Task: estimate the r2SCAN meta-GGA result for ScMoN3 (Ama2) (under biaxial strain of +1.5% in the (100) plane) (remark: without LO-TO splitting).
Answer: ω_max(Γ) 913 1/cm